DFT results

[HSE06] Zr6GaP2 (P-62m), +3% biaxial strain in the (0001) plane: mean atomic volume = 19.8 Å^3/atom
[TM] NiAuAg3In (P-6m2): mean atomic volume = 16.5 Å^3/atom
[SevenNet-l3i5 (machine-learned potential)] Cs2WBr4I2 (I4/mmm): mean atomic volume = 40.3 Å^3/atom
[PBEsol] ordered PbS₀.₂₅Te₀.₇₅ (P4/mmm), uniaxial strain ε = -1% along [001]: mean atomic volume = 31.4 Å^3/atom
[HSE06] ZnMnSi (P4/nmm) (remark: not the ground state; doubtful: the cell isn't fully relaxed): mean atomic volume = 15.7 Å^3/atom
[r²SCAN+D3(BJ)] C₁₄H₁₄F₂N₂OZn (P-1): mean atomic volume = 9.2 Å^3/atom
[SCAN+rVV10] Nb₅Cr (P4/mmm): mean atomic volume = 16.7 Å^3/atom
[PBEsol] In₄C₃ (R-3m), uniaxial strain ε = +4.5% along [11-20]: mean atomic volume = 17.0 Å^3/atom